Calculated properties

reaction Ru(dmpd)2* → Ru(dmpd)* + dmpd* on Ru(0001) precovered with 1.3 dmpd per nm², 1.59 nm² cell, dmpd: 2,4-dimethylpentadienyl by harmonic transition-state theory on optB88-vdW//rev-vdW-DF2 (remark: the same calculation in rev-vdW-DF2 missed its lab check on clean surfaces' barriers; the saddle is mainly another motion than the bond's breaking; may be too fast, as any rise to the separated fragments isn't counted) -> log10(kf/s⁻¹) at 200 °C 2.0, log10(kf/s⁻¹) at 300 °C 4.0, log10(kf/s⁻¹) at 400 °C 5.3